Computed values

At the r²SCAN+rVV10 with HSE06 band edges level, Mg₃Nb₆O₁₁(10-10) (P-3m1) with a Ta₂Ni(101) (I4/mcm) overlayer (remark: this method failed a lab check: a barrier's change between two metals on one substrate) shows an electron barrier of 0.57 eV and a hole barrier of 0.61 eV.
According to r²SCAN+rVV10 with HSE06 band edges, barium titanate (010) (Amm2) with a niobium digermanide (10-10) (P6₂22) overlayer (remark: this method failed a lab check: a barrier's change between two metals on one substrate) has an electron barrier of 0.16 eV and a hole barrier of 3.35 eV.
At the r²SCAN+rVV10 with HSE06 band edges level, silver selenate (011) (Fddd) with a MgAg(110) (Pm-3m) overlayer (remark: this method failed a lab check: a barrier's change between two metals on one substrate) shows an electron barrier of -0.10 eV and a hole barrier of 2.13 eV.
According to r²SCAN with HSE06 band edges, a Cu₃Se₂/InGaP₂(001) Schottky contact (remark: this method failed its lab check) has an electron barrier of 1.03 eV and a hole barrier of 0.71 eV.
At the r²SCAN with hybrid band edges level, amorphous Ga₀.₇Ta₀.₃O₁.₅₄N₀.₁₇ deposited on SiGe (remark: a learned potential made the glass; this method failed its lab check) shows an electron barrier of 0.481 eV and a hole barrier of 3.615 eV.
According to r²SCAN with HSE06 band edges, a rhodium silicide/silicon(111) Schottky contact, with segregated C (remark: this method failed its lab check) has an electron barrier of 0.70 eV and a hole barrier of 0.42 eV.
At the r²SCAN with HSE06 band edges level, a RhGa/F-terminated diamond(001) Schottky contact (remark: this method failed its lab check) shows an electron barrier of 1.89 eV and a hole barrier of 3.41 eV.
According to r²SCAN with HSE06 band edges, a gadolinium/InGaP₂(001) Schottky contact (remark: this method failed a lab check: a barrier's change between two contacts on one III–V crystal; this method failed a lab check: a barrier's change between two nitrides or other such compounds on Si or Ge; 4f levels left out) has an electron barrier of 0.46 eV and a hole barrier of 1.27 eV.
At the r²SCAN+rVV10 with HSE06 band edges level, monolayer WS2 on Ti2CCl2 (remark: this method failed a lab check: a barrier's change between two contacts, against spectra) shows an electron barrier of 0.926 eV and a hole barrier of 1.141 eV.
According to r²SCAN with HSE06 band edges, a TiCu/gallium nitride (000-1) Schottky contact (remark: this method failed its lab check) has an electron barrier of -0.15 eV and a hole barrier of 3.30 eV.
At the r²SCAN+rVV10 with HSE06 band edges level, titanium disulfide (0001) (P-3m1) with a tungsten diphosphide (111) (Cmc2₁) overlayer (remark: this method failed a lab check: a barrier's change between two metals on one substrate) shows an electron barrier of 0.24 eV and a hole barrier of 0.37 eV.
At the hybrid DFT (HSE06) level, B_(Ge,Si) at the C49-TiSi₂(010)/Si₀.₅Ge₀.₅(001) interface (1.62×10¹⁴/cm²) (remark: another sort of site lies lower; the Fermi level reaches a band edge; an idealized interface; the same calculation in r2SCAN failed its lab check) shows an electron barrier of 1.03 eV and a hole barrier of -0.10 eV.